First-principles data

1. Nb2Ti2N3 [C2/m, no. 12]: WC (remark: doubtful: it includes the strain energy of another functional's geometry) formation energy -1.5 eV/atom